Calculated properties

HSE06 at r²SCAN's lattice run on 4H-SiC (P63mc), interstitial C next to interstitial C, 4H polytype, charge +1, Cs symmetry, local vibrational mode: the 2nd highest of 4, shared by the defect's C and C finished: harmonic wavenumber = 1343 cm-1
rev-vdW-DF2 run on amorphous SiO2 with a surface OH density of 4.1 nm⁻², band of the Si-O stretch of O bonded to Hf and Si (one mode per cell) at the reacting site before the step O-H* + (O)2Hf(NEtMe)2* → (O)3Hf(NEtMe)* + HNEtMe (earlier: Hf(NEtMe)4 binds at O-H and loses NEtMe as HNEtMe, then the grafted group loses NEtMe as HNEtMe to another O-H), 1.5 nm² cell (remark: such values missed their lab check in r2SCAN+rVV10; one small patch, and a learned potential made the glass) finished: harmonic wavenumber = 928 cm-1
DFT-PBEsol run on amorphous HfO2 with a surface OH density of 6.7 nm⁻², band of the rock of CH3 bonded to Si (the highest in wavenumber of 3 such; 3 modes per cell) at the reacting site after the step O-H* + SiMe3(NMe2) → O-SiMe3* + HNMe2, 1.2 nm² cell (remark: such values missed their lab check in r2SCAN+rVV10; one small patch, and a learned potential made the glass; the product may have lower forms) finished: harmonic wavenumber (intensity-weighted mean) = 819 cm-1
r²SCAN+rVV10 run on β-Si3N4(0001) surface terminated with 6.0 NH2 and 6.0 NH per nm², loss peak (mostly the scissor of NH2 bonded to Si) in the infrared difference spectrum (after less before, reacting groups only, field normal to the surface, 20 cm-1 line width) of the step N-H* + RuCp2 → N-Ru(C5H5)* + CpH, 1.5 nm² cell (remark: such values missed their lab check in r2SCAN+rVV10; the product may have lower forms) finished: harmonic wavenumber = 1532 cm-1
DFT-PBEsol run on bare molybdenum (110) substrate, band of the skeletal bend at CH bonded to two C and two Mo (mixed with the bend of CH bonded to two C and two Mo; the higher in wavenumber of 2 such; one mode per cell) at the reacting site before the step C5H5* → C5H4* + H* (earlier: Cp is adsorbed alone), 1.1 nm² cell (remark: such values missed their lab check in r2SCAN+rVV10) finished: harmonic wavenumber = 696 cm-1
DFT (r2SCAN) run on cubic zinc telluride, P-H pair (P_{Te}–H_{i}), charge 0, C3v symmetry, local vibrational mode: the 7th highest of 7 found about its light atoms, mostly of atoms other than the defect's H and P, in a phonon gap (remark: its lab check passed, but had no case like this; the defect has a further local mode, which wasn't calculated) finished: harmonic wavenumber = 153 cm-1
DFT-PBEsol run on clean Si(001)-(2×1) surface, band of the antisymmetric Si-C stretch of C bonded to four Si (the higher in wavenumber of 2 such; one mode per cell) at the reacting site after the step Si2H6(g) → Si2H5* + H* (at the two atoms of one dimer (bare Si and bare C)), 2.4 nm² cell (remark: the product may have lower forms; less sure, as it couples to atoms that were held) finished: harmonic wavenumber = 610 cm-1
r²SCAN+rVV10 run on amorphous InGaZnO4 with 6.9 OH per nm², loss peak (mostly the O-H stretch of OH bonded to Ga) in the infrared difference spectrum (after less before, reacting groups only, field normal to the surface, 20 cm-1 line width) of the step O-SiH3* + H2O → O-SiH2(OH)* + H2 (earlier: SiH3(NiPr2) binds at O-H and loses NiPr2 as HNiPr2), 1.2 nm² cell (remark: such values missed their lab check in r2SCAN+rVV10; one small patch, and a learned potential made the glass; the product may have lower forms) finished: harmonic wavenumber = 3807 cm-1
DFT (r2SCAN) run on 2H-molybdenum disulfide (P6_3/mmc), O-vacancy pair (O_{S}–Vac_{Mo}), 2H polytype, at the measured lattice, charge -2, C1 symmetry, local vibrational mode: the only one found about its light atoms (remark: the structure may be metastable in r2SCAN) finished: harmonic wavenumber = 613 cm-1, harmonic wavenumber (¹⁸O in place of ¹⁶O at the defect's O) = 583 cm-1
DFT (r2SCAN) run on wurtzite GaN (P63mc), As on N's site next to B on Ga's site, charge +1, Cs symmetry, local vibrational mode: the 2nd highest of 7 finished: harmonic wavenumber = 805 cm-1, harmonic wavenumber (¹⁰B in place of ¹¹B at the defect's B) = 828 cm-1
r²SCAN+rVV10 run on bare gold (111) substrate, band of the symmetric Si-C stretch of CH3 bonded to Si (one mode per cell) at the reacting site after the step SiMe3(NMe2) → SiMe3* + NMe2*, 1.2 nm² cell (remark: such values missed their lab check in r2SCAN+rVV10; the real surface's full reconstruction is left out; the product may have lower forms) finished: harmonic wavenumber = 617 cm-1, harmonic wavenumber with D in place of H = 556 cm-1
HSE06 at r²SCAN's lattice run on zinc blende gallium arsenide (F-43m), B-vacancy pair (B_{Ga}–Vac_{As}), charge +3, C3v symmetry, local vibrational mode: the 2nd highest of 2 finished: harmonic wavenumber (64-site cell, one k-point) = 386 cm-1
DFT-PBEsol run on α-Al2O3(0001) (hydroxylated, bridging OH: 15.3 nm⁻²), band of the O-H stretch of hydrogen-bonded OH bonded to two Al (the higher in wavenumber of 2 such; one mode per cell) at the reacting site after the step O-SiMe3* + AlMe3 → O-AlMe2* + SiMe4 (earlier: SiMe3(NMe2) binds at O-H and loses NMe2 as HNMe2), 1.4 nm² cell (remark: such values missed their lab check in r2SCAN+rVV10; the product may have lower forms) finished: harmonic wavenumber = 3679 cm-1
DFT-PBEsol run on bare aluminum (111) substrate, band of the rock of CH3 bonded to N (the highest in wavenumber of 3 such; one mode per cell) at the reacting site before the step SiMe3* → SiMe2* + Me* (earlier: SiMe3(NMe2) dissociates at its bond to NMe2), 1.1 nm² cell (remark: such values missed their lab check in r2SCAN+rVV10) finished: harmonic wavenumber = 1174 cm-1
rev-vdW-DF2 run on bare ruthenium (0001) substrate, band of the symmetric C-H stretch of CH3 bonded to three Ru (one mode per cell) at the reacting site after the step GaMe3 → GaMe2* + Me*, 1.0 nm² cell (remark: such values missed their lab check in r2SCAN+rVV10; the product may have lower forms) finished: harmonic wavenumber = 2692 cm-1
DFT-PBEsol run on bare rhodium (111) substrate, band of the umbrella of CH3 bonded to Al (one mode per cell) at the reacting site after the step AlMe3 → AlMe2* + Me*, 1.0 nm² cell (remark: such values missed their lab check in r2SCAN+rVV10; the product may have lower forms) finished: harmonic wavenumber = 1138 cm-1
DFT-PBEsol run on bare Ir(111), band of the rock of CH2 bonded to C and Ir (mixed with the rock of CH3 bonded to C; one mode per cell) at the reacting site before the step ZnEt* → Zn* + Et* (earlier: ZnEt2 dissociates at its bond to Et), 1.0 nm² cell (remark: such values missed their lab check in r2SCAN+rVV10) finished: harmonic wavenumber = 631 cm-1
PBEsol at r²SCAN's lattice run on zinc blende SiGe, B-P pair (B_{Ge}–P_{Ge}), an ordered alloy, charge 0, Cs symmetry, local vibrational mode: the 3rd highest of 10 finished: harmonic wavenumber (64-site cell, one k-point) = 555 cm-1
DFT-PBEsol run on (10-10) surface of AlN with one NH2 group bonded to each outermost aluminum and one hydrogen atom to each outermost nitrogen, band of the wag of NH2 bonded to Al (mixed with the rock of NH2 bonded to Al; the higher in wavenumber of 2 such; one mode per cell) at the reacting site after the step N-H* + HfCl4 → N-HfCl3* + HCl, 0.9 nm² cell (remark: the product may have lower forms) finished: harmonic wavenumber = 655 cm-1
DFT-PBEsol run on (111) surface of MgO, hydroxylated with 13.1 bridging OH per nm², band of the antisymmetric Mg-O stretch of O bonded to Hf and three Mg (one mode per cell) at the reacting site after the step O-H* + Hf(NMe2)4 → O-Hf(NMe2)3* + HNMe2, 0.9 nm² cell (remark: such values missed their lab check in r2SCAN+rVV10; the product may have lower forms; less sure, as it couples to atoms that were held) finished: harmonic wavenumber = 487 cm-1
PBEsol at r²SCAN's lattice run on zirconium silicate (I4_1/amd), P-vacancy pair (P_{Si}–Vac_{Zr}), charge -1, C1 symmetry, local vibrational mode: the 3rd highest of 3 found about its light atoms, in a phonon gap (remark: its lab check passed, but had no case like this) finished: harmonic wavenumber = 705 cm-1
r²SCAN+rVV10 run on hydroxylated monoclinic ZrO2(001), with 7.5 bridging OH per nm², band of the Zr-O stretch of O bonded to Mo and Zr (one mode per cell) at the reacting site after the step O-H* + MoO2Cl2 → O-MoO2Cl* + HCl, 1.1 nm² cell (remark: such values missed their lab check in r2SCAN+rVV10; the product may have lower forms; less sure, as it couples to atoms that were held) finished: harmonic wavenumber = 412 cm-1, harmonic wavenumber with D in place of H = 405 cm-1
RPBE run on germanium-I, Si-Li pair (Si_{Ge}–Li_{i}), at the measured lattice, charge +1, C2v symmetry, local vibrational mode: the 3rd highest of 6 finished: harmonic wavenumber (64-site cell, one k-point) = 376 cm-1